Simulation summary

When In2GeSTe2 (Fmm2) is calculated with DFT (PBEsol), the electronic density of states near the Fermi level (within about 0.4 eV) is 0.394 states/eV per atom.